{"compound": "monoclinic HfO2", "system": "F-for-O substitution paired with a Nb-for-Hf substitution (FO–NbHf), charge +1, spin 1/2, on the O site with 3 Hf at a mean 2.08 Å, about C1 symmetry, nucleus: Hf with 7 O at 2.03 to 2.28 Å, 3.35 Å from the atom with the most spin", "method": "HSE06", "remark": "hardly checked against measurements for such a metal; the isotropic part lacks core polarization", "smallest-magnitude principal value of the ¹⁷⁷Hf hyperfine tensor [MHz]": 9.82, "¹⁷⁷Hf A-tensor eigenvalue of intermediate magnitude [MHz]": 10.1, "¹⁷⁷Hf principal hyperfine coupling constant (largest in magnitude) [MHz]": 11.5}
{"compound": "HfSiO4", "space_group": "I41/amd", "system": "N on O's site next to N on O's site, charge -1, spin 1/2, about C1 symmetry, nucleus: Hf with 7 O at 2.11 to 2.29 Å and 1 N at 2.14 Å, 2.14 Å from the atom with the most spin", "method": "HSE06", "remark": "this charge is never the stable one; the isotropic part lacks core polarization", "smallest-magnitude principal value of the ¹⁷⁷Hf hyperfine tensor [MHz]": -19.4, "¹⁷⁷Hf A-tensor eigenvalue of intermediate magnitude [MHz]": -21.7, "¹⁷⁷Hf principal hyperfine coupling constant (largest in magnitude) [MHz]": -23.5}